First-principles data

- SrRu₂As₂ (strontium ruthenium arsenide) [#139]: r2SCAN+rVV10 net moment 0.0 μB/atom
- intermetallic LiIrIn₂ [#63]: r2SCAN net moment 0.0 μB/atom
- Sr₃Al₂Ge₃ (strontium aluminum germanide) [#189]: r2SCAN net moment 0.0 μB/atom
- Ra₂PbO₄ (radium lead oxide) [#139]: r2SCAN net moment 0.0 μB/atom
- ScNiAl4 [Cmcm]: PBE net moment 0.0 μB/atom
- SiF (silicon monofluoride) [#164]: r2SCAN+rVV10 net moment 0.0 μB/atom
- Ba2BiTe [C2/m]: r2SCAN+rVV10 net moment 0.0 μB/atom
- LiNbO3-type ZnSnO3 [R3c]: r2SCANh net moment 0.0 μB/atom
- V₃IrN (vanadium iridium nitride) [#167]: r2SCAN net moment 0.0 μB/atom
- CsLuF₄ (cesium lutetium fluoride) [#164]: r2SCAN+rVV10 net moment 0.0 μB/atom
- HgCdCoWO6 [P1]: r2SCAN+U net moment 0.0 μB/atom
- CaMg₄SnSb₂ (calcium magnesium tin antimonide) [#166]: vdW-DF-cx net moment 0.0 μB/atom
- intermetallic NiPd₃ [#166]: r2SCAN net moment 0.5 μB/atom
- Nb2Co4InGa [R-3m]: r2SCAN net moment 0.5 μB/atom
- BaZnO₂ (barium zincate) [#123]: r2SCAN net moment 0.0 μB/atom
- CdIr3Sb3S5 [R3]: r2SCAN+rVV10 net moment 0.0 μB/atom